{"compound": "AgCs4Br2Cl", "space_group": "P2/m, no. 10", "method": "r²SCAN+rVV10", "volume [Å^3/atom]": 46.6}